{"formula": "Li3Mn5Te8", "sg": "P-4m2", "xc": "r²SCAN", "net magnetic moment μ [μB per atom]": 1.4}
{"formula": "alpha-Zr2N2S (0001)", "xc": "r²SCAN", "surface energy γ [J/m2]": 1.1}
{"formula": "K2Ge2TaNbO10", "sg": "P-1", "xc": "GW (G0W0 from r2SCAN)", "theoretical electronic band gap [eV]": 5.3}
{"formula": "HfTaWSb", "sg": "Cmcm", "xc": "r2SCAN+rVV10", "volume [Å³ per atom]": 19}
{"formula": "Nb3Mo4 (02-27)", "sg": "R-3m", "xc": "r²SCAN", "surface energy γ [J/m2]": 3.3}
{"formula": "Lu4Ti3O12", "sg": "P-1", "xc": "r²SCAN", "net magnetic moment μ [μB per atom]": 0.0}
{"formula": "calcium selenite (CaSeO3)", "sg": "Pnma", "xc": "the Bethe-Salpeter equation (on r2SCAN's bands)", "lowest singlet exciton binding energy from the Bethe–Salpeter equation [eV]": 1.227, "energy separation from S_1 to the first bright excitonic state [meV]": 87, "energy of the first non-dark singlet exciton relative to the lowest singlet [meV]": 87, "total oscillator strength per unit volume of the lowest-energy bright exciton [per nm³]": 1.28, "oscillator strength f of the lowest-energy bright exciton, maximized over light polarization [per nm³]": 3.8, "exciton singlet–triplet splitting [meV]": 870.8}
{"formula": "Sc2MgAl5", "sg": "P4/mmm", "xc": "r2SCAN+rVV10", "shear modulus G [GPa]": 74, "Young's modulus [GPa]": 172}
{"formula": "Y4Mg3In14Sn3N24", "sg": "Cm", "xc": "r²SCAN", "net magnetic moment μ [μB per atom]": 0.0}
{"formula": "Cu5HgSn2Te4Se4 (101)", "sg": "P-42m", "xc": "r²SCAN", "E_vac − E_F [eV]": 5.1}
{"formula": "Rb2Hg7S8", "sg": "P-3m1", "xc": "r2SCAN+rVV10", "mass density [g/cm3]": 6.83, "E_hull (compound itself excluded from the hull) [meV atom⁻¹]": 63, "cohesive energy [eV/atom]": 2.28}
{"formula": "V2O5", "sg": "P42/m", "xc": "r2SCAN+U", "bulk modulus [GPa]": 74, "lab value": "V2O5 (Pmmn): bulk modulus = 50 GPa"}
{"formula": "CaAl2Si2-type BaMg2As2", "sg": "P-3m1", "xc": "r²SCAN", "mass density [g/cm3]": 4.13, "E_hull (compound itself excluded from the hull) [meV atom⁻¹]": -123, "cohesive energy [eV/atom]": 3.39}
{"formula": "4H-tin(IV) selenide", "sg": "P63mc", "xc": "G0W0 from r2SCAN (with r2SCAN's spin-orbit coupling added)", "minimum vertical band gap from one-shot GW with spin-orbit coupling [eV]": 1.53, "theoretical difference between the direct and fundamental band gaps (G0W0+SOC) [eV]": 0.30}
{"formula": "Ga4Al5", "sg": "R-3m", "case": "spin-orbit: if heavy", "xc": "r2SCAN with the coupling to phonons", "γ (r2SCAN, with SOC correction if any) [mJ/(mol K²)]": 12.95}
{"formula": "LuMg2S3", "sg": "P-3m1", "xc": "r²SCAN", "bulk modulus [GPa]": 87}